- baddeleyite-type HfO2, (H_i + C_O) complex, on O bonded to 3 Hf at 2.08 Å on average, magnetization 1 μB per cell at charge +2 and 0 μB per cell at charge +1: HSE (remark: it has rearranged away from the named sites; one charge is never the lowest (negative U); such values missed their lab check) Franck–Condon shift dFC in charge state +2, from the geometry of charge state +1 1.16 eV, Huang-Rhys parameter for charge state +2, from the relaxed geometry of charge state +1 27, effective phonon energy at charge +2, +2/+1 configuration coordinate 37 meV, Franck–Condon shift dFC in charge state +1, from the geometry of charge state +2 1.12 eV, Huang-Rhys parameter for charge state +1, from the relaxed geometry of charge state +2 27, effective phonon energy at charge +1, +2/+1 configuration coordinate 35 meV
- monoclinic ZrO2, H_i, total magnetic moment 0 μB for q = +1 and 1 μB for q = 0: DD-r²SCAN (remark: one charge is never the lowest (negative U); from an extrapolated curve; such values missed their lab check) Franck–Condon shift dFC in charge state 0, from the geometry of charge state +1 0.74 eV, Huang-Rhys parameter for charge state 0, from the relaxed geometry of charge state +1 15
- α-quartz SiO2, As_O, total magnetic moment 1 μB for q = 0 and 0 μB for q = -1: HISS (remark: a lower state was found; such values missed their lab check) Franck–Condon shift dFC in charge state 0, from the geometry of charge state -1 1.00 eV, Huang-Rhys parameter for charge state 0, from the relaxed geometry of charge state -1 19, effective phonon energy at charge 0, 0/-1 configuration coordinate 41 meV, Franck–Condon shift dFC in charge state -1, from the geometry of charge state 0 0.99 eV, Huang-Rhys parameter for charge state -1, from the relaxed geometry of charge state 0 18, effective phonon energy at charge -1, 0/-1 configuration coordinate 42 meV
- diamond cubic Si (space group Fd-3m), (Cl_i + Sb_Si) complex, N↑ − N↓ equivalent to 1 μB at q = +1 and 0 μB at q = 0, higher-lying local minimum at q = +1: HISS (remark: it has rearranged away from the named sites; one charge is never the lowest (negative U); the pair isn't bound at some charges; such values missed their lab check) Franck–Condon shift dFC in charge state +1, from the geometry of charge state 0 0.18 eV, Franck–Condon shift dFC in charge state 0, from the geometry of charge state +1 0.19 eV
- β-Si3N4, (H_i + C_Si) complex, N↑ − N↓ equivalent to 1 μB at q = -2 and 0 μB at q = -3, higher-lying local minimum at q = -2: r²SCAN (remark: one charge is never the lowest (negative U); such values missed their lab check) Franck–Condon shift dFC in charge state -2, from the geometry of charge state -3 1.81 eV, Huang-Rhys parameter for charge state -2, from the relaxed geometry of charge state -3 46, effective phonon energy at charge -2, -2/-3 configuration coordinate 36 meV, Franck–Condon shift dFC in charge state -3, from the geometry of charge state -2 2.45 eV, Huang-Rhys parameter for charge state -3, from the relaxed geometry of charge state -2 38, effective phonon energy at charge -3, -2/-3 configuration coordinate 61 meV
- hexagonal GaN, (v_Ga + B_Ga) complex, N↑ − N↓ equivalent to 1 μB at q = +2 and 0 μB at q = +1, higher-lying local minimum at q = +1: r²SCAN (remark: the same atoms are lower as another defect; the spin is unsure; may be a broken-symmetry spin state; one charge would lose its carrier to a band; from an extrapolated curve; such values missed their lab check) Franck–Condon shift dFC in charge state +2, from the geometry of charge state +1 0.48 eV, Huang-Rhys parameter for charge state +2, from the relaxed geometry of charge state +1 12
- 4H-SiC (space group P6_3mc), (v_Si + v_C) complex, at the h site of Si and the k site of C, spin moment 1 μB in charge state +1 and 2 μB in charge state 0: HISS (remark: the spin is unsure; may be a broken-symmetry spin state; such values missed their lab check) Franck–Condon shift dFC in charge state +1, from the geometry of charge state 0 0.29 eV, Huang-Rhys parameter for charge state +1, from the relaxed geometry of charge state 0 4.4, effective phonon energy at charge +1, +1/0 configuration coordinate 55 meV, Franck–Condon shift dFC in charge state 0, from the geometry of charge state +1 0.29 eV, Huang-Rhys parameter for charge state 0, from the relaxed geometry of charge state +1 4.4, effective phonon energy at charge 0, +1/0 configuration coordinate 55 meV
- InGaZnO4 (space group P2/m), (v_O + Al_Ga) complex, cations ordered, O site, first shell of 2 Ga + 2 Zn with mean distance 1.99 Å, m_tot = 1 μB at q = +1 and 0 μB at q = 0, metastable (not lowest-energy) state at q = +1: r²SCAN (remark: one charge is never the lowest (negative U); the pair isn't bound at some charges; such values missed their lab check) Franck–Condon shift dFC in charge state +1, from the geometry of charge state 0 1.11 eV, Huang-Rhys parameter for charge state +1, from the relaxed geometry of charge state 0 55, effective phonon energy at charge +1, +1/0 configuration coordinate 17 meV, Franck–Condon shift dFC in charge state 0, from the geometry of charge state +1 0.95 eV, Huang-Rhys parameter for charge state 0, from the relaxed geometry of charge state +1 39, effective phonon energy at charge 0, +1/0 configuration coordinate 20 meV